DFT results

## Mo4SSe7 (#6), uniaxial strain ε = +2.4% along [100]
PBE+D3(BJ) results
unit-cell parameter a: 5.778 angstrom
lattice constant b: 3.244 angstrom
c-axis lattice parameter: 12.60 angstrom
density: 6.813 g/cm3
mean distance to the closest neighbouring atom: 2.497 angstrom
min. Se–1NN distance: 2.521 angstrom

## InGaO3 (Cm), -2.4% biaxial strain in the (010) plane
GGA-PBEsol results
unit-cell parameter a: 12.24 angstrom
lattice constant b: 3.280 angstrom
c-axis lattice parameter: 5.880 angstrom
density: 6.627 g/cm3
mean distance to the closest neighbouring atom: 1.927 angstrom
min. In–1NN distance: 1.996 angstrom

## alpha-Co, +1.6% (0001) biaxial strain
GGA-PBE results
unit-cell parameter a: 2.531 angstrom
c-axis lattice parameter: 3.997 angstrom
density: 8.824 g/cm3
mean distance to the closest neighbouring atom: 2.476 angstrom
min. Co–1NN distance: 2.476 angstrom
distance from Co to its farthest first-shell neighbor: 2.531 angstrom
lab value: unstrained Co (α, hcp, P63/mmc): a = 2.51, c = 4.1 Å, density = 8.9 g/cm³ (293 K)

## BaMnSb2 (I4/mmm), at 2 GPa
GGA-PBEsol results
unit-cell parameter a: 4.330 angstrom
c-axis lattice parameter: 23.60 angstrom
density: 6.542 g/cm3
mean distance to the closest neighbouring atom: 2.964 angstrom
min. Sb–1NN distance: 2.665 angstrom
distance from Sb to its farthest first-shell neighbor: 3.062 angstrom
lab value: BaMnSb2 (D023, I4/mmm) at ambient pressure: a = 4.53, c = 24.34 Å

## Hf2ZrS3Se3, 2D slab
GGA-PBEsol results
unit-cell parameter a: 3.664 angstrom
lattice constant b: 19.01 angstrom
mean distance to the closest neighbouring atom: 2.566 angstrom
thickness between the outermost atoms: 3.196 angstrom
min. Hf–1NN distance: 2.510 angstrom
distance from Hf to its farthest first-shell neighbor: 2.669 angstrom

## AsSb3 (#8), -0.5% (100) biaxial strain
rVV10 results
unit-cell parameter a: 12.18 angstrom
lattice constant b: 4.207 angstrom
c-axis lattice parameter: 4.842 angstrom
density: 5.900 g/cm3
mean distance to the closest neighbouring atom: 2.778 angstrom
min. As–1NN distance: 2.710 angstrom

## TaWCN (#160), uniaxial strain ε = -3% along [0001]
GGA-PBEsol results
unit-cell parameter a: 3.145 angstrom
c-axis lattice parameter: 14.76 angstrom
density: 15.40 g/cm3
mean distance to the closest neighbouring atom: 2.138 angstrom
min. C–1NN distance: 2.087 angstrom
distance from C to its farthest first-shell neighbor: 2.162 angstrom

## B2 RhAl (#221)
GGA-PBEsol results
unit-cell parameter a: 2.972 angstrom
density: 8.213 g/cm3
mean distance to the closest neighbouring atom: 2.574 angstrom
min. Rh–1NN distance: 2.574 angstrom
distance from Rh to its farthest first-shell neighbor: 2.574 angstrom
lab value: a = 2.98 Å (CsCl type), density = 8.1 g/cm³ (X-ray)

## Pd4Se3S5 (#146), +0.8% (0001) biaxial strain
r²SCAN results
unit-cell parameter a: 8.644 angstrom
c-axis lattice parameter: 10.34 angstrom
density: 6.126 g/cm3
mean distance to the closest neighbouring atom: 2.277 angstrom
min. Se–1NN distance: 2.218 angstrom
distance from Se to its farthest first-shell neighbor: 2.218 angstrom

## Nb2VCo6Ni3 (#186)
GGA-PBE results
unit-cell parameter a: 4.678 angstrom
c-axis lattice parameter: 15.40 angstrom

## cubic ZrO2
GGA-PBEsol results
unit-cell parameter a: 5.067 angstrom
density: 6.291 g/cm3
mean distance to the closest neighbouring atom: 2.194 angstrom
shortest Zr–X distance (X any atom): 2.194 angstrom
lab value: a = 5.08 Å (fluorite), density = 5.9 g/cm³ (cubic, stabilised with CaO)

## CoAl7 (#10), +3% (001) biaxial strain
GGA-PBEsol results
unit-cell parameter a: 4.860 angstrom
lattice constant b: 2.891 angstrom
c-axis lattice parameter: 8.697 angstrom
density: 3.367 g/cm3
mean distance to the closest neighbouring atom: 2.644 angstrom
min. Al–1NN distance: 2.559 angstrom

## Nb4W3Mo (#6), -3% (001) biaxial strain
r²SCAN results
unit-cell parameter a: 2.714 angstrom
lattice constant b: 8.818 angstrom
c-axis lattice parameter: 5.541 angstrom
density: 12.89 g/cm3
mean distance to the closest neighbouring atom: 2.713 angstrom
min. W–1NN distance: 2.711 angstrom

## AlIn2GaN2As2 (#3), uniaxial strain ε = -1.6% along [010]
GGA-PBE results
unit-cell parameter a: 5.339 angstrom
lattice constant b: 5.265 angstrom
c-axis lattice parameter: 5.433 angstrom
density: 5.483 g/cm3
mean distance to the closest neighbouring atom: 2.181 angstrom
min. In–1NN distance: 2.327 angstrom

## TaNbN2 (#25)
GGA-PBEsol results
unit-cell parameter a: 2.865 angstrom
lattice constant b: 2.931 angstrom
c-axis lattice parameter: 5.074 angstrom
density: 11.76 g/cm3
mean distance to the closest neighbouring atom: 2.209 angstrom

## TaNbTiN3 (P-6m2), +1% uniaxial strain along [11-20]
GGA-PBE results
unit-cell parameter a: 2.970 angstrom
c-axis lattice parameter: 16.30 angstrom
density: 9.643 g/cm3
mean distance to the closest neighbouring atom: 2.175 angstrom
min. Ta–1NN distance: 2.175 angstrom
distance from Ta to its farthest first-shell neighbor: 2.220 angstrom

## InScO3 (#156)
r²SCAN results
unit-cell parameter a: 3.383 angstrom
c-axis lattice parameter: 5.964 angstrom
density: 5.836 g/cm3
mean distance to the closest neighbouring atom: 2.120 angstrom
min. O–1NN distance: 2.001 angstrom
distance from O to its farthest first-shell neighbor: 2.902 angstrom

## HfZr (#187)
GGA-PBE results
unit-cell parameter a: 3.217 angstrom
c-axis lattice parameter: 5.127 angstrom
density: 9.748 g/cm3
mean distance to the closest neighbouring atom: 3.165 angstrom

## Ge2As2Te5 (#164)
rev-vdW-DF2 results
unit-cell parameter a: 4.153 angstrom
c-axis lattice parameter: 16.64 angstrom
density: 6.235 g/cm3
mean distance to the closest neighbouring atom: 2.916 angstrom
min. Ge–1NN distance: 2.954 angstrom
distance from Ge to its farthest first-shell neighbor: 2.984 angstrom
lab value: a = 4.084, c = 17.01 Å (trigonal), density = 6.3 g/cm³ (trigonal, X-ray density)

## GeGa2S4 (#166), at 8 GPa
rev-vdW-DF2 results
unit-cell parameter a: 3.527 angstrom
c-axis lattice parameter: 33.20 angstrom
density: 4.740 g/cm3
mean distance to the closest neighbouring atom: 2.422 angstrom
min. S–1NN distance: 2.326 angstrom
distance from S to its farthest first-shell neighbor: 2.621 angstrom

## GaAl3N4 (#8)
r²SCAN results
unit-cell parameter a: 11.44 angstrom
lattice constant b: 3.125 angstrom
c-axis lattice parameter: 5.410 angstrom
density: 4.029 g/cm3
mean distance to the closest neighbouring atom: 1.894 angstrom
conventional-cell β: 118.2 °

## MnCuP (#62)
DFT-LDA results
remark: doubtful
unit-cell parameter a: 5.713 angstrom

## Ti2NbTa2C5 (#44)
r²SCAN results
unit-cell parameter a: 3.127 angstrom
lattice constant b: 4.428 angstrom
c-axis lattice parameter: 15.60 angstrom
density: 9.384 g/cm3
mean distance to the closest neighbouring atom: 2.194 angstrom

## Sr3Mn2O8 (#166)
r²SCAN results
unit-cell parameter a: 5.528 angstrom
c-axis lattice parameter: 20.29 angstrom
density: 4.645 g/cm3
mean distance to the closest neighbouring atom: 1.871 angstrom